First-principles data

(2×2) phase of fcc-site O on Ir(111) at 1/4 ML coverage, Cl atom (bonded to Ir of the surface) of reacted HCl (split into Cl (on Ir) and H (on Ir)), coverage 0.98 per nm²
functional: RPBE ΔSCF on r2SCAN+rVV10 geometries
remark: other products may be lower
binding energy of the Cl 2p3/2 photoemission line (zero at the Fermi level, calibrated using one measured line): 196.98 eV

hydroxylated α-Al2O3(0001) slab carrying 15.3 bridging OH groups per square nanometer of surface, Cl atom (bonded to Ga; accepting 2 H bonds from O) of intact adsorbed GaCl, coverage 0.73 per nm²
functional: PBEsol ΔSCF on r2SCAN+rVV10 geometries
remark: its lab check passed, but had no case like this; partly dissociated, with a bond stretched by over 18%
Cl 2p3/2 BE (vs. E_vac of the adsorbate-free surface, one-point calibration to experiment): 201.78 eV

adsorbate-free Ru (0001) facet, Cl atom (bonded to 3 Ru of the surface) of adsorbed atomic Cl, coverage 0.99 per nm²
functional: r2SCAN ΔSCF on r2SCAN+rVV10 geometries
binding energy of the Cl 2p3/2 photoemission line (zero at the Fermi level, calibrated using one measured line): 198.85 eV

α-cristobalite SiO2(101) with 4.9 single silanols per nm², Cl atom (in Cl3HOW; bonded to W; one of 2 alike) of the adsorbed product of the step O-WCl4* + H2O → O-WCl3(OH)* + HCl (earlier: WCl5 binds at O-H and loses Cl as HCl), coverage 0.61 per nm²
functional: r2SCAN ΔSCF on r2SCAN+rVV10 geometries
remark: its lab check passed, but had no case like this; the product may have lower forms
Cl 2p3/2 BE (vs. E_vac of the adsorbate-free surface, one-point calibration to experiment): 204.82 eV